## electron ionization of gaseous HfS with loss of a neutral sulfur atom to leave Hf⁺ + 2e⁻
B2GP-PLYP-D3(BJ)//ωB97X-D3(BJ) results
remark: not checked against measurements; includes a large, rough spin-orbit shift; an atom's spin-orbit lowering may be too small
thermochemical threshold energy at 0 K: 12.59 eV